Simulation summary

Q: What does GGA-PBEsol give for SrPdCu2 in R-3m, #166?
A: The C33 is 91.39 GPa, the C44 is 12.13 GPa, the directionally averaged bare plasma frequency is 5.488 eV, the Drude ħω_p (ab-plane component) is 6.159 eV, the Drude plasma energy ħω_p along the c axis is 3.807 eV and the direction-averaged ρλ is 12.50 10⁻¹⁶ Ω m².

Q: What does GGA-PBEsol give for ScZr2Ga6 in P6/mmm, #191?
A: The C33 is 106.3 GPa, the C44 is 79.18 GPa, the ν_VRH is 0.258, the polycrystalline longitudinal sound velocity is 5.229 km s⁻¹, the shear sound speed (polycrystalline) is 2.988 km s⁻¹ and the Debye characteristic temperature from elastic data is 381.9 K.

Task: estimate the GGA-PBEsol result for MgYZn4 in P6/mmm, #191.
Answer: C33 76.53 GPa, C44 38.56 GPa, directionally averaged bare plasma frequency 5.698 eV, Drude ħω_p (ab-plane component) 5.312 eV, Drude plasma energy ħω_p along the c axis 6.399 eV and direction-averaged ρλ 11.34 10⁻¹⁶ Ω m²

Q: What does HSE give for LaRh2B2N in I4/mmm, #139?
A: The C33 is 349.4 GPa, the C44 is 80.44 GPa, the ν_VRH is 0.316, the polycrystalline longitudinal sound velocity is 6.286 km s⁻¹, the shear sound speed (polycrystalline) is 3.260 km s⁻¹ and the Debye characteristic temperature from elastic data is 469.3 K.

Task: estimate the GGA-PBEsol result for Co2AlGe2 in P-3m1, #164.
Answer: C33 362.5 GPa, C44 62.01 GPa, ν_VRH 0.296, polycrystalline longitudinal sound velocity 5.916 km s⁻¹, shear sound speed (polycrystalline) 3.182 km s⁻¹ and Debye characteristic temperature from elastic data 447.5 K

Task: estimate the GGA-PBEsol result for Zr3RhPd2Al3 in P-62m, #189.
Answer: C33 162.2 GPa, C44 76.34 GPa, ν_VRH 0.352, polycrystalline longitudinal sound velocity 5.495 km s⁻¹, shear sound speed (polycrystalline) 2.625 km s⁻¹ and Debye characteristic temperature from elastic data 340.5 K

Task: estimate the rVV10 result for Ge3S2Se4 in P3m1, #156.
Answer: C33 33.85 GPa, C44 8.06 GPa and ν_VRH 0.314

Q: What does AM05 give for Pd2Si3 in P63/mmc, #194?
A: The C33 is 279.7 GPa, the C44 is 39.74 GPa and the ν_VRH is 0.409.

Task: estimate the GGA-PBEsol result for LiNa2AgI4 in I-42m.
Answer: C33 20.30 GPa, C44 1.46 GPa, frequency of the highest optical mode at Γ in the computed cell 268.6 cm-1, excess enthalpy over a mechanical mixture of I-42m LiAg3I4 and I-42m LiNa3I4 7.230 meV atom⁻¹, ν_VRH 0.436 and polycrystalline longitudinal sound velocity 2.224 km s⁻¹

Task: estimate the GGA-PBEsol result for Rb3AsO4 in P63, #173.
Answer: C33 16.54 GPa, C44 7.22 GPa, ν_VRH 0.334, polycrystalline longitudinal sound velocity 2.128 km s⁻¹, shear sound speed (polycrystalline) 1.063 km s⁻¹ and Debye characteristic temperature from elastic data 119.8 K

Q: What does GGA-PBEsol give for ZrIrGa5 in P4/mmm, #123?
A: The C33 is 196.4 GPa, the C44 is 51.41 GPa, the ν_VRH is 0.322, the polycrystalline longitudinal sound velocity is 4.624 km s⁻¹, the shear sound speed (polycrystalline) is 2.370 km s⁻¹ and the Debye characteristic temperature from elastic data is 308.7 K.

Task: estimate the HSE result for Mg2Zn4Se5Te in P3, #143.
Answer: C33 95.85 GPa, C44 19.26 GPa, frequency of the highest optical mode at Γ in the computed cell 285.5 cm-1, ν_VRH 0.318, polycrystalline longitudinal sound velocity 4.297 km s⁻¹ and shear sound speed (polycrystalline) 2.220 km s⁻¹